Simulation summary

We ran r2SCAN on Al at the coincidence interface of Ru(0001) with N-terminated WC-type TaN(0001) (substituting on the most open Ru site, one solute atom per 1.01 nm², matched at 16:13 surface cells, rotated by 13.9°, TaN strained by 2.2% and 2.2%) (remark: not checked against measurements; an idealized interface, with no sites tried inside the TaN) and found that its segregation energy ΔE$_{seg}$ from a bulk Ru substitutional site (negative if bound) is -0.28 eV.

When a loss peak (mostly the antisymmetric C-H stretch of CH3 bonded to Si) in the infrared difference spectrum (after less before, reacting groups only, field normal to the surface, 20 cm-1 line width) of the step O-SiMe3* + MoO2Cl2 → O-MoO2Cl* + SiMe3Cl (earlier: SiMe3(NMe2) binds at O-H and loses NMe2 as HNMe2) on α-cristobalite SiO2(101) with 4.9 single silanols per nm² (1.6 nm² cell) is calculated with r2SCAN+rVV10 (remark: such values missed their lab check in r2SCAN+rVV10; the product may have lower forms), the ω$_{harm}$ is 3097 1/cm.